- ordered KBr0.5I0.5 (R-3m, No. 166): BEEF-vdW wavenumber of the lowest-lying optical phonon at the Brillouin zone centre (negative if imaginary) 57.66 cm-1
- Ca1 F6 V1 Zn1 (P312, No. 149), +2.4% biaxial strain parallel to (0001): PBEsol+DMFT largest lasting magnetic moment of any d shell in the paramagnetic regime 2.992 μ_B, largest instantaneous d-shell magnetic moment 3.020 μ_B
- Cl8 Cu1 Pd1 Sr2 (Fmmm, No. 69): TM (remark: not the ground state) average volume per atom 24.7 Å³/atom
- Ag1 Ru3 Ti4 (Pmmm, No. 47), at the lattice parameters of Ti4Ru3Cu: DFT (PBEsol) density of electronic states g(E) within roughly 0.2 eV on either side of the Fermi level 0.667 states/eV per atom
- Ga2 In1 Sn1 (Fm-3m, No. 225): WC calculated E_gap 0.00 eV
- As2Te2Se (P21/m): r2SCAN meta-GGA (remark: doubtful) density of electronic states g(E) within roughly 0.2 eV on either side of the Fermi level 0.247 states/eV per atom
- Ca2 Co1 Pt3 (C2/m, No. 12): DFT (PBEsol) density of electronic states g(E) within roughly 0.4 eV on either side of the Fermi level 0.785 states/eV per atom, Hill shear modulus 66.10 GPa, E_VRH 170.7 GPa, largest atomic spin magnetic moment 1.387 μ_B, polycrystalline Poisson's ratio ν (Hill average) 0.291, longitudinal sound speed in the polycrystalline material 4.408 km/s
- N6 Ta1 Ti5 (P-3m1, No. 164): DFT (PBEsol) E_f -1.79 eV atom⁻¹
- Cu1 Pt4 (I4/mmm, No. 139): r2SCAN meta-GGA average volume per atom 14.6 Å³/atom
- N4 Ti1 V2 Zr1 (P3m1, No. 156): r2SCAN meta-GGA calculated E_gap 0.00 eV
- InGa3P3As (R3m): MS0 average volume per atom 22.3 Å³/atom
- Ce2 Ge1 Mn2 Si1 (P4mm, No. 99): SOGGA11 average volume per atom 19.3 Å³/atom
- Cs2AlF5 (P4/mmm): MS0 E_f -3.30 eV atom⁻¹
- Ge2 Hf1 Nb1 Ta2 (Cmcm, No. 63): MACE-MPA-0 (machine-learned potential) average volume per atom 17.9 Å³/atom
- ordered AlP0.8As0.2 (Imm2, No. 44): GFN1-xTB (tight binding) elastic Debye temperature θD 447.8 K
- CoCu2In (P4/mmm): r2SCAN meta-GGA (remark: doubtful: the run may have ended in a false, metastable or unconverged electronic or spin state) crystallographic density Dx 9.471 g/cm3, ⟨dNN⟩ 2.599 Å, a 3.676 Å, unit cell dimension c 3.903 Å, Co-site bond length averaged over the 12 nearest neighbours 2.654 Å
- B2 Ni1 Rh2 Sc1 (Cccm, No. 66): PET-OMat-S (machine-learned potential) E_f -0.59 eV atom⁻¹
- SrPbFeTaO6 (F-43m): DFT (PBEsol) (remark: not the ground state) wavenumber of the lowest-lying optical phonon at the Brillouin zone centre (negative if imaginary) -131.6 cm-1
- Al4 Ba3 O9 (R-3m, No. 166): evGW0@r²SCAN calculated E_gap 6.07 eV
- Mn1 O3 Si1 (R-3, No. 148), +1.6% biaxial strain parallel to (0001): HISS calculated E_gap 6.43 eV
- ordered GaSb0.75P0.25 (P-43m, No. 215): HSE06 hybrid DFT crystallographic density Dx 5.271 g/cm3, ⟨dNN⟩ 2.515 Å, a 5.969 Å, mean separation ⟨d⟩ between phosphorus and its 4 closest neighbors 2.444 Å, mean separation ⟨d⟩ between antimony and its 4 closest neighbors 2.635 Å
- Cd1 Hg1 S1 Te1 (R3m, No. 160): Stillinger-Weber (force field) wavenumber of the lowest-lying optical phonon at the Brillouin zone centre (negative if imaginary) 34.46 cm-1
- Au4 K4 S1 Se2 Te1 (Imm2, No. 44): r2SCAN meta-GGA average electron effective mass 0.45 m_e
- BaZnIn3 (I-4m2): DFT-LDA average volume per atom 26.0 Å³/atom